| Compound | Symmetry | Case | Method | Remark | Result |
|---|---|---|---|---|---|
| yttrium aluminum garnet (YAG) | - | W atom occupying an Y lattice site | r2SCAN with HSE06 band edges | - | highest stable charge q 3 e |
| HfZrO4 | P-1 | Sb on Hf's site, an ordered alloy | DD-RSH-CAM | this method missed its lab check | highest stable charge q 1 e; lowest stable net charge -1 e |